We ran DFT-r2SCAN on InIr<sub>2</sub>Sc<sub>3</sub> [P4/mmm, #123] and found that its DOS at E<sub>F</sub> is 0.33 per eV per atom.

When Ga<sub>2</sub>Er [P6/mmm, #191] is calculated with DFT-r2SCAN, the DOS at E<sub>F</sub> is 0.34 per eV per atom.

We ran DFT-r2SCAN on Zn<sub>6</sub>Ca<sub>2</sub>Ba [P6/mmm, #191] and found that its DOS at E<sub>F</sub> is 0.60 per eV per atom.

When Y2WCrSi2C [Cm] is calculated with DFT-r2SCAN, the DOS at E<sub>F</sub> is 0.27 per eV per atom.

We ran DFT-r2SCAN on SnIn<sub>4</sub>Co<sub>2</sub>Zr<sub>4</sub> [P2/m, #10] and found that its DOS at E<sub>F</sub> is 0.28 per eV per atom.

We ran DFT-r2SCAN on Pt<sub>2</sub>LaGe<sub>3</sub> [I4/mmm, #139] and found that its DOS at E<sub>F</sub> is 0.56 per eV per atom.

When Ga<sub>2</sub>CrTi<sub>8</sub> [Immm, #71] is calculated with DFT-r2SCAN, the DOS at E<sub>F</sub> is 0.73 per eV per atom.

When AgTbAs<sub>2</sub> [Pnma, #62] is calculated with DFT-r2SCAN, the DOS at E<sub>F</sub> is 0.12 per eV per atom.

When InAgCa<sub>2</sub> [P4/mmm, #123] is calculated with DFT-r2SCAN, the DOS at E<sub>F</sub> is 0.60 per eV per atom.

We ran r2SCAN+rVV10 on ScY<sub>3</sub>Sb<sub>4</sub> [Cmmm, #65] and found that its DOS at E<sub>F</sub> is 0.13 per eV per atom.

When Pt<sub>3</sub>SrGe<sub>2</sub> [P6/mmm, #191] is calculated with DFT-r2SCAN, the DOS at E<sub>F</sub> is 0.69 per eV per atom.

We ran DFT-r2SCAN on Ti2PtZn2 [I4/mmm] and found that its DOS at E<sub>F</sub> is 0.42 per eV per atom.

When YBa<sub>2</sub>B<sub>18</sub> [P4/mmm, #123] is calculated with DFT-r2SCAN, the DOS at E<sub>F</sub> is 0.054 per eV per atom.

We ran DFT-r2SCAN on GaMn<sub>2</sub>Sc<sub>6</sub> [Immm, #71] and found that its DOS at E<sub>F</sub> is 0.87 per eV per atom.

We ran r2SCAN+U on Mn<sub>7</sub>CuLa<sub>8</sub>O<sub>24</sub> [P4/mmm, #123] and found that its DOS at E<sub>F</sub> is 0.077 per eV per atom.

When CoTa<sub>2</sub>Ti<sub>2</sub> [I4/mmm, #139] is calculated with DFT-r2SCAN, the DOS at E<sub>F</sub> is 1.04 per eV per atom.

When Cu<sub>2</sub>CaGeSi [I4mm, #107] is calculated with DFT-r2SCAN, the DOS at E<sub>F</sub> is 0.29 per eV per atom.

We ran DFT-r2SCAN on Ga<sub>2</sub>Zn<sub>5</sub>Ag<sub>4</sub> [C2/m, #12] and found that its DOS at E<sub>F</sub> is 0.24 per eV per atom.

We ran DFT-r2SCAN on Ag<sub>3</sub>Y<sub>2</sub> [Fdd2, #43] and found that its DOS at E<sub>F</sub> is 0.90 per eV per atom.

When AmCuCs<sub>2</sub>Cl<sub>6</sub> [Fm-3m, #225] is calculated with r2SCAN+rVV10, the DOS at E<sub>F</sub> is 0.39 per eV per atom.

We ran DFT-r2SCAN on Al<sub>5</sub>MgSc<sub>6</sub> [Cmmm, #65] and found that its DOS at E<sub>F</sub> is 0.43 per eV per atom.

We ran DFT-r2SCAN on GaCaGe [Imm2, #44] and found that its DOS at E<sub>F</sub> is 0.25 per eV per atom.

We ran DFT-r2SCAN on Ti<sub>10</sub>Ge<sub>3</sub>Si<sub>3</sub> [P-62m, #189] and found that its DOS at E<sub>F</sub> is 0.51 per eV per atom.

When Zn<sub>2</sub>Ni [Cmcm, #63] is calculated with DFT-r2SCAN, the DOS at E<sub>F</sub> is 0.29 per eV per atom.

When AlRuTi<sub>2</sub> [P4/mmm, #123] is calculated with DFT-r2SCAN, the DOS at E<sub>F</sub> is 0.69 per eV per atom.

We ran DFT-r2SCAN on Ta2MoCo9 [P4/mmm] and found that its DOS at E<sub>F</sub> is 0.48 per eV per atom.

We ran DFT-r2SCAN on Ba6Pd3Au [P21/m] and found that its DOS at E<sub>F</sub> is 0.64 per eV per atom.

We ran DFT-r2SCAN on In<sub>2</sub>MgSr<sub>8</sub> [Immm, #71] and found that its DOS at E<sub>F</sub> is 0.49 per eV per atom.

When Ga<sub>4</sub>Ir<sub>3</sub>NiLa<sub>2</sub> [P-4m2, #115] is calculated with DFT-r2SCAN, the DOS at E<sub>F</sub> is 0.54 per eV per atom.

We ran DFT-r2SCAN on Ba3Pd2Sn3 [Cmcm] and found that its DOS at E<sub>F</sub> is 0.46 per eV per atom.

When AuTi<sub>2</sub>B<sub>2</sub> [Cmmm, #65] is calculated with DFT-r2SCAN, the DOS at E<sub>F</sub> is 0.34 per eV per atom.

When Sr2Ag3InAl4 [P-4m2] is calculated with DFT-r2SCAN, the DOS at E<sub>F</sub> is 0.43 per eV per atom.